Calculated properties

At the r2SCAN level, half-Heusler LiInGe shows a bulk over shear modulus of 1.21, a longitudinal sound speed of 4.54 km/s, a transverse sound speed of 2.85 km/s, a mean sound speed of 3.14 km/s, a Debye temperature of 338 K and a minimum lattice thermal conductivity of 0.75 W/(m K).